Formula, Symmetry, System, Theory, Remark, Result, experiment
CsUO3Br, P21/m, -, r2SCAN, without LO-TO splitting, maximum zone-center phonon frequency (no LO-TO splitting) 840 cm⁻¹, -
In2Se, Pn-3m, -, HSE06, -, calculated E_g^dir 0.295 eV, -
Sc5SeS4, Immm, -1.5% uniaxial strain along [100], r²SCAN-L, -, DOS within ~0.2 eV of E_F 0.582 states/eV per atom, -
B2 NiTi, -, pressure: 16 GPa, r2SCAN, -, length of lattice vector a 2.912 Å; D_calc 7.165 g/cc; average nearest-neighbor distance 2.522 Å, "NiTi (austenite, Pm-3m) at ambient pressure: density 6.45 g/cm³; NiTi (B2, Pm-3m) at ambient pressure: a = 3.007 Å"
AgAu3O4, P1, -, r2SCAN, -, atomic volume 15.7 Å3/atom, -
VPb2, P6_222, -, rMS-RPBEl, not the ground state; doubtful: it includes the strain energy of another functional's geometry, ΔH_f 0.41 eV per atom, -
Ba4Au4AsPBi2, P-6m2, -, PBEsol, -, ΔH_f -0.82 eV per atom, -
Nb5Mo3, P4/mmm, -, PBEsol, doubtful: it relaxed to a cell whose proportions differ from the given one's by over 8%, bulk modulus 217 GPa, -
YBr3, P6_3/m, same cell size and shape as CeBr3, MACE-MPA-0 (machine-learned potential), -, C11 9.70 GPa; C12 10.11 GPa; C13 26.20 GPa; C33 56.35 GPa; C44 22.02 GPa, -
Mg6Rh2Pt, P-3m1, +2% biaxial strain in the (0001) plane, SCAN, -, DOS within ~0.2 eV of E_F 0.284 states/eV per atom, -
RuNb3C2N2, P3m1, on the lattice of TaNb3C2N2, r²SCAN+rVV10, -, calculated band gap 0.00 eV, -
Hg5S3Se2, Cm, +2.4% uniaxial strain along [010], vdW-DF-C09, -, strain energy per atom 1.507 meV/atom; uniaxial stress (tension positive) 0.738 GPa, -
Co5NiCu, I4mm, -, AM05, -, total magnetic moment per atom 1.22 Bohr magnetons per atom, -
alpha-PbO, -, -, rVV10, -, D_calc 9.626 g/cc; average nearest-neighbor distance 2.273 Å; length of lattice vector a 3.564 Å; lattice parameter c 6.064 Å; mean Pb-site bond distance (CN = 4) 2.499 Å, "density 9.3 g/cm³ (litharge (tetragonal)), a = 3.976, c = 5.025 Å (tetragonal)"
Ba8Cu3Au3Zn2, P1, -, PET-OMat-S (machine-learned potential), -, polycrystalline shear modulus in the Voigt-Reuss-Hill approximation 9.88 GPa; Hill Young's modulus E_H 25.73 GPa; total energy minus that of the Fmm2 configuration in which 100% of pairs are unlike 2.092 meV/atom; ν (Hill average) 0.301; polycrystalline longitudinal sound velocity 2.399 km/s; v_t (polycrystal) 1.279 km/s, -
Sb2SSeTe, C2/m, -, PBEsol+D3(BJ), doubtful: it includes the strain energy of another functional's geometry, ΔH_f -0.23 eV per atom, -